Calculations on Zr at the Σ17 (530)[001] symmetric tilt grain boundary in bcc Mo (one solute atom per 0.87 nm²) with DFT-PBEsol (remark: the same calculation in r2SCAN missed its lab check) yield an E_seg at the most favorable segregation site, relative to a substitutional site in bulk Mo (negative if bound) of -0.64 eV.